Q: What does HSE06 on r2SCAN geometries give for an O atom (bonded to 3 Ga; 3.80 Å from the defect) at interstitial H (charge +1; as a hydroxyl; nearest metals Zn at 2.5 Å, Zn at 2.5 Å, In at 2.6 Å, Zn at 2.7 Å and Ga at 3.1 Å) in amorphous InGaZnO4 (remark: such values missed their lab check; a learned potential made the glass; includes a lasting rearrangement of the glass)?
A: The ¹⁷O quadrupolar coupling constant C_Q is 3.92 MHz.

Q: What does DFT-r2SCAN give for an O atom (bonded to 3 In; 2.92 Å from the defect) at an O vacancy (charge +2; the missing O was bonded to 2 In, 1 Ga and 1 Zn; nearest metals Zn at 2.5 Å, In at 2.8 Å, Ga at 2.8 Å, In at 3.3 Å and In at 3.5 Å) in amorphous multicomponent oxide with In, Ga and Zn cations in a mole ratio of 3:2:1 (remark: such values missed their lab check; a learned potential made the glass; includes a lasting rearrangement of the glass)?
A: The ¹⁷O quadrupolar coupling constant C_Q is 5.11 MHz and the electric field gradient asymmetry parameter is 0.15.

Task: estimate the LAK on r2SCAN geometries result for an O atom (bonded to 2 Ga and 1 Zn at 1.82 to 2.04 Å) in amorphous multicomponent oxide with In, Ga and Zn cations in a mole ratio of 1:3:2 (defect-free, quenched sample 2) (remark: such values missed their lab check; a learned potential made the glass).
Answer: ¹⁷O quadrupolar coupling constant C_Q 5.51 MHz

Task: estimate the DFT-r2SCAN result for an O atom (bonded to 3 In and 1 Zn; 2.85 Å from the defect) at interstitial H (charge +1; as a hydroxyl; nearest metals Zn at 2.3 Å, Zn at 2.4 Å, In at 2.7 Å, In at 2.8 Å and Ga at 2.9 Å) in amorphous multicomponent oxide with In, Ga and Zn cations in a mole ratio of 4:2:3 (remark: such values missed their lab check; a learned potential made the glass; the structure isn't a minimum in HSE06; includes a lasting rearrangement of the glass).
Answer: ¹⁷O quadrupolar coupling constant C_Q -3.29 MHz and electric field gradient asymmetry parameter 0.60

Task: estimate the DFT-r2SCAN result for an O atom (bonded to 2 In and 1 Zn; to 2 In and 2 Zn without the defect; 3.55 Å from the defect) at an O vacancy (charge +2; the missing O was bonded to 1 In and 2 Zn; nearest metals Zn at 2.2 Å, In at 2.6 Å, Zn at 2.9 Å, Zn at 3.2 Å and In at 3.2 Å) in amorphous multicomponent oxide with In, Ga and Zn cations in a mole ratio of 3:1:2 (remark: such values missed their lab check; a learned potential made the glass; the sign means little, as η is near 1).
Answer: ¹⁷O quadrupolar coupling constant C_Q -2.72 MHz and electric field gradient asymmetry parameter 0.92

Q: What does LAK on r2SCAN geometries give for an O atom (bonded to 1 In, 1 Ga and 1 Zn; 2.84 Å from the defect) at interstitial H (charge +1; as a hydroxyl; nearest metals Ga at 2.5 Å, In at 2.7 Å, Ga at 2.8 Å, Zn at 2.8 Å and In at 2.9 Å) in amorphous multicomponent oxide with In, Ga and Zn cations in a mole ratio of 2:2:1 (remark: such values missed their lab check; a learned potential made the glass)?
A: The ¹⁷O quadrupolar coupling constant C_Q is 5.63 MHz.

Q: What does DFT-r2SCAN give for an O atom (neighbours Ga at 1.95 Å (which has 4 O), Zn at 2.09 Å (4 O), In at 2.13 Å (5 O), In at 2.28 Å (6 O); 2.47 Å from the defect) at an O vacancy (charge +2; the missing O was bonded to 3 In; nearest metals In at 2.2 Å, In at 2.9 Å, In at 3.0 Å, Zn at 3.1 Å and Ga at 3.6 Å) in amorphous multicomponent oxide with In, Ga and Zn cations in a mole ratio of 2:1:2 (remark: such values missed their lab check; a learned potential made the glass)?
A: The ¹⁷O quadrupolar coupling constant C_Q is 2.46 MHz and the electric field gradient asymmetry parameter is 0.87.

Task: estimate the HSE06 on r2SCAN geometries result for an O atom (bonded to 3 In and 1 Zn at 1.89 to 2.27 Å) in amorphous In-Ga-Zn oxide (In:Ga:Zn = 10:1:1) (defect-free, quenched sample 3) (remark: such values missed their lab check; a learned potential made the glass).
Answer: ¹⁷O quadrupolar coupling constant C_Q 1.17 MHz

Q: What does HSE06 on r2SCAN geometries give for an O atom (bonded to 3 In; 3.95 Å from the defect) at interstitial H (charge -1; as a hydroxyl; nearest metals In at 2.4 Å, In at 2.5 Å, In at 2.6 Å, Ga at 2.8 Å and In at 3.1 Å) in amorphous In-Ga oxide (In:Ga = 2:1) (remark: such values missed their lab check; a learned potential made the glass; the structure isn't a minimum in HSE06; it may ionize in a larger cell; metals trap two of the electrons, and in HSE06 such forms are almost never as stable as charge +1)?
A: The ¹⁷O quadrupolar coupling constant C_Q is 3.96 MHz.

Q: What does HSE06 on r2SCAN geometries give for an O atom (bonded to 3 In and 1 Ga at 1.85 to 2.58 Å) in amorphous multicomponent oxide with In, Ga and Zn cations in a mole ratio of 2:1:1 (defect-free, quenched sample 7) (remark: such values missed their lab check; a learned potential made the glass; the sign means little, as η is near 1)?
A: The ¹⁷O quadrupolar coupling constant C_Q is -2.23 MHz.

Q: What does LAK on r2SCAN geometries give for an O atom (bonded to 2 Ga and 2 Zn at 1.83 to 2.43 Å) in amorphous multicomponent oxide with In, Ga and Zn cations in a mole ratio of 1:3:6 (defect-free, quenched sample 4) (remark: such values missed their lab check; a learned potential made the glass)?
A: The ¹⁷O quadrupolar coupling constant C_Q is 3.54 MHz.

Q: What does HSE06 on r2SCAN geometries give for an O atom (bonded to 1 Ga and 2 Zn; 2.97 Å from the defect) (the higher in coupling of 2 such) at an O vacancy holding one H (charge +1; as H on metal; the missing O was bonded to 2 Ga and 2 Zn; nearest metals Zn at 1.8 Å, Zn at 2.0 Å, Ga at 2.5 Å, Zn at 3.0 Å and Ga at 3.0 Å) in a-Ga-Zn-O (cation ratio Ga:Zn = 1:1) (remark: such values missed their lab check; a learned potential made the glass)?
A: The ¹⁷O quadrupolar coupling constant C_Q is 5.76 MHz.

Task: estimate the DFT-r2SCAN result for an O atom (bonded to 3 Ga; 2.58 Å from the defect) at an O vacancy holding one H (charge -1; as H on metal; the missing O was bonded to 3 Ga; nearest metals Ga at 1.8 Å, Ga at 1.9 Å, Ga at 2.2 Å, Ga at 3.3 Å and Ga at 3.9 Å) in a-In-Ga-O (cation ratio In:Ga = 1:5) (remark: such values missed their lab check; a learned potential made the glass; metals trap two of the electrons, and in HSE06 such forms are almost never as stable as charge +1).
Answer: ¹⁷O quadrupolar coupling constant C_Q 6.29 MHz and electric field gradient asymmetry parameter 0.34

Q: What does DFT-r2SCAN give for an O atom (bonded to 2 In and 2 Zn at 1.92 to 2.34 Å) in amorphous multicomponent oxide with In, Ga and Zn cations in a mole ratio of 5:1:3 (defect-free, quenched sample 1) (remark: such values missed their lab check; a learned potential made the glass)?
A: The ¹⁷O quadrupolar coupling constant C_Q is -3.30 MHz and the electric field gradient asymmetry parameter is 0.58.

Task: estimate the DFT-r2SCAN result for an O atom (bonded to 2 In and 2 Zn; 3.71 Å from the defect) at interstitial H (charge +1; as a hydroxyl; nearest metals Zn at 2.3 Å, In at 2.4 Å, In at 2.5 Å, Zn at 2.6 Å and In at 3.0 Å) in amorphous multicomponent oxide with In, Ga and Zn cations in a mole ratio of 5:1:6 (remark: such values missed their lab check; a learned potential made the glass).
Answer: ¹⁷O quadrupolar coupling constant C_Q 1.46 MHz and electric field gradient asymmetry parameter 0.10

Q: What does HSE06 on r2SCAN geometries give for an O atom (bonded to 4 Ga; to 3 Ga without the defect; 2.87 Å from the defect) at an O vacancy (charge +2; the missing O was bonded to 3 Ga; nearest metals Ga at 2.4 Å, Ga at 2.5 Å, Ga at 2.6 Å, Ga at 3.5 Å and Ga at 3.5 Å) in amorphous Ga2O3 (remark: such values missed their lab check; a learned potential made the glass; includes a lasting rearrangement of the glass)?
A: The ¹⁷O quadrupolar coupling constant C_Q is 2.81 MHz.

Task: estimate the LAK on r2SCAN geometries result for an O atom (bonded to 1 In and 3 Zn; 2.22 Å from the defect) at interstitial H (charge +1; as a hydroxyl; nearest metals Zn at 2.3 Å, Zn at 2.4 Å, Zn at 2.5 Å, Zn at 2.6 Å and Zn at 2.7 Å) in a-In-Zn-O (cation ratio In:Zn = 1:3) (remark: such values missed their lab check; a learned potential made the glass; the sign means little, as η is near 1).
Answer: ¹⁷O quadrupolar coupling constant C_Q -3.28 MHz

Task: estimate the LAK on r2SCAN geometries result for an O atom (bonded to 2 In and 1 Ga; 2.87 Å from the defect) at interstitial H (charge -1; as H on metal; nearest metals Ga at 1.8 Å, In at 2.0 Å, In at 2.7 Å, In at 3.1 Å and In at 3.4 Å) in a-In-Ga-O (cation ratio In:Ga = 1:1) (remark: such values missed their lab check; a learned potential made the glass; usually not the lowest form at this charge; includes a lasting rearrangement of the glass; the sign means little, as η is near 1).
Answer: ¹⁷O quadrupolar coupling constant C_Q -3.24 MHz

Q: What does HSE06 on r2SCAN geometries give for an O atom (bonded to 4 Zn; 3.29 Å from the defect) at interstitial H (charge +1; as a hydroxyl; nearest metals Zn at 2.5 Å, Zn at 2.5 Å, Zn at 2.6 Å, Zn at 2.7 Å and Ga at 3.2 Å) in amorphous multicomponent oxide with In, Ga and Zn cations in a mole ratio of 1:1:4 (remark: such values missed their lab check; a learned potential made the glass)?
A: The ¹⁷O quadrupolar coupling constant C_Q is -1.56 MHz.

Task: estimate the LAK on r2SCAN geometries result for an O atom (bonded to 2 In and 2 Ga; 3.60 Å from the defect) at an O vacancy holding two H (charge 0; as two H on metals; the missing O was bonded to 2 In, 1 Ga and 1 Zn; nearest metals Ga at 2.0 Å, In at 2.4 Å, Zn at 2.4 Å, In at 2.5 Å and In at 3.2 Å) in amorphous multicomponent oxide with In, Ga and Zn cations in a mole ratio of 4:1:1 (remark: such values missed their lab check; a learned potential made the glass).
Answer: ¹⁷O quadrupolar coupling constant C_Q 2.09 MHz

Task: estimate the r2SCAN with semicore states result for an O atom (bonded to 4 In at 2.09 to 2.48 Å) in amorphous In-Ga-Zn oxide (In:Ga:Zn = 3:1:1) (defect-free, quenched sample 4) (remark: such values missed their lab check; a learned potential made the glass).
Answer: ¹⁷O quadrupolar coupling constant C_Q -2.77 MHz

Task: estimate the DFT-r2SCAN result for an O atom (bonded to 1 In and 3 Zn; 3.87 Å from the defect) at an O vacancy (charge +2; the missing O was bonded to 4 Zn; nearest metals Zn at 1.9 Å, Zn at 2.3 Å, Zn at 2.3 Å, Zn at 2.6 Å and Zn at 3.1 Å) in a-In-Zn-O (cation ratio In:Zn = 1:5) (remark: such values missed their lab check; a learned potential made the glass).
Answer: ¹⁷O quadrupolar coupling constant C_Q 1.91 MHz and electric field gradient asymmetry parameter 0.89

Task: estimate the r2SCAN with semicore states result for an O atom (bonded to 3 In and 1 Zn at 1.99 to 2.17 Å) in a-In-Zn-O (cation ratio In:Zn = 2:1) (defect-free, quenched sample 1) (remark: such values missed their lab check; a learned potential made the glass).
Answer: ¹⁷O quadrupolar coupling constant C_Q 1.29 MHz